Simulation summary

SiHCl₃ on the (110) surface of molybdenum
functional: rev-vdW-DF2
remark: this method missed its lab check on binding energies; some starts fell apart, so it may be short-lived
harmonic Gibbs free energy of adsorption at 10 Pa and 200 °C: 0.60 eV
harmonic Gibbs free energy of adsorption at 10 Pa and 300 °C: 0.84 eV
harmonic Gibbs free energy of adsorption at 10 Pa and 400 °C: 1.08 eV